Simulation summary

Q: What does r2SCAN meta-GGA give for the (211) surface of YNi4P2 (space group No. 136) (remark: on (211), with the saddle 0.30 eV below the gas)?
A: The dissociative adsorption barrier of gas-phase NH3 (r2SCAN) is 0.00 eV.

Q: What does r2SCAN+rVV10 give for the (101) surface of KAg2Te2 (space group No. 11)?
A: The specific surface energy is 0.40 J/m2.

Task: estimate the r2SCAN meta-GGA result for RuNbO4 (space group Cmmm).
Answer: incompressibility 248 GPa

Q: What does HSE06 hybrid DFT give for spinel Co2SiO4?
A: The formation energy per atom is -2.08 eV/atom.
In experiments on Co2SiO4 (Pnma), the formation enthalpy is -353 kcal/mol (single crystal, 298 K).

Task: estimate the r2SCAN+rVV10 result for HgIn3 (space group P63/mmc).
Answer: density 8.94 g/cm^3, energy above the lowest-energy combination of other phases 37 meV atom⁻¹, cohesive energy per atom 2.15 eV/atom and DOS at the Fermi level 0.43 per eV per atom

Task: estimate the r2SCAN+rVV10 result for BaAg3Te3 (space group No. 176).
Answer: formation energy per atom -0.57 eV/atom

Q: What does r2SCAN+rVV10 give for TlAsO3 (space group No. 148)?
A: The formation energy per atom is -1.29 eV/atom.

Task: estimate the r2SCAN meta-GGA result for Sc4RuCu3 (space group P4/mmm).
Answer: density 5.82 g/cm^3, energy above the lowest-energy combination of other phases 1 meV atom⁻¹, cohesive energy per atom 4.64 eV/atom and DOS at the Fermi level 0.64 per eV per atom